When Ti2Fe (I4/mmm) is calculated with r2SCAN meta-GGA, the volume is 14 Å³/atom.